{"compound": "AgBi₅Nb₄O₁₈", "space_group": "Cm, no. 8", "method": "r2SCAN+rVV10", "density [g/cm³]": 8.07, "energy above competing phases [meV/atom]": 2, "cohesive energy [eV/atom]": 5.51}
{"compound": "CsSc(SeO₄)₂", "space_group": "P-3, no. 147", "method": "AFQMC on cohesion (with the RPA's size correction)", "cohesive energy by AFQMC [eV per atom]": 4.36, "share of the cohesive energy that comes from correlation [%]": 49}
{"compound": "Hf3Fe2Si3", "space_group": "Cmcm", "method": "DFT (r2SCAN)", "volume [Å³ per atom]": 15.4}
{"compound": "In₂BiP", "space_group": "I-42d, no. 122", "method": "r2SCAN+rVV10", "density [g/cm³]": 6.29, "energy above competing phases [meV/atom]": 37, "cohesive energy [eV/atom]": 3.01, "states at Fermi level [per eV per atom]": 0.00}